formula & symmetry & system & functional & remark & result \\
\hline
Ca$_{3}$SiO & Pm$\bar{3}$m, #221 & - & DFT-PBEsol & - & K$_{0}$ 65 GPa \\
Hg$_{4}$CdAs$_{2}$I$_{4}$ & P2$_{1}$, #4 & neutral As-on-Hg antisite defect (AsHg) (site 3 of 4), pure-element reservoirs, 44-atom supercell & DFT-HSE06 & doubtful: it includes the strain energy of another functional's geometry & energy of formation 2.1 eV \\
BaNi2P2O8 & R-3 & Si substituting for P, 1 in 8 & DFT-PBEsol & not the ground state; doubtful & ΔE$_{sub}$ 0.2 eV \\
AgRu$_{4}$MoNb$_{2}$ & P4/mmm, #123 & neutral Ru-on-Ag antisite defect (RuAg), 32-atom simulation cell & DFT-HSE06 & - & density of states within about 0.4 eV of the Fermi energy 0.592 states/eV per atom \\
Al$_{3}$Pt$_{2}$ & P$\bar{3}$m1, #164 & substitutional W impurity at the Al site (WAl) (11-fold site), 1/27 substitution & DFT-HSE06 & - & density of states within about 0.4 eV of the Fermi energy 0.177 states/eV per atom \\
ZrHf$_{4}$Se$_{8}$Te$_{2}$ & Cm, #8 & nanosheet, layer count 1 & HSE03 & - & calculated VBM–CBM gap 0.4 eV \\
Al$_{2}$Ga$_{4}$P$_{4}$SbAs & Cmmm, #65 & - & r2SCAN-L & - & average volume per atom 18 Å^3/atom \\
SnCaTeO$_{6}$(11$\bar{2}$0) slab & P312, #149 & d$_{slab}$ = 10.6 Å & DFT-HSE06 & - & calculated minimum direct band gap 3.284 eV \\